Computed values

- [Ru(C2H4NO2)(H2O)4]²⁺ dissolved in water, octahedral, doublet, ligand bound by 1 amine N and 1 carboxyl O; ligand, in any protonation state: glycinate: B3LYP-D4/C-PCM with 12 explicit outer waters average Ru–O bond distance for coordinated carboxy groups 1.994 Å, average Ru–N(amino) bond distance 2.077 Å, average ruthenium–water bond length 2.089 Å, total number of HBs donated to the outer solvating waters 9, total number of HBs accepted from the outer solvating waters 3